Calculations on Cd3S2Se (C2/c) with DFT-HSE06 yield a theoretical smallest direct gap of 0.738 eV.
With MN15, we obtain for SbAs3Se6 (P21/m, No. 11) a theoretical smallest direct gap of 2.487 eV.
Calculations on Sr4Sn3O10 (I4/mmm, No. 139) (ε_biax = +0.8% in the (100) plane) with DFT-PBEsol yield a theoretical smallest direct gap of 2.191 eV.
With B3LYP, we obtain for CdC2N2S2 (C2/c) (on the lattice of CaC2N2S2) a theoretical smallest direct gap of 3.030 eV.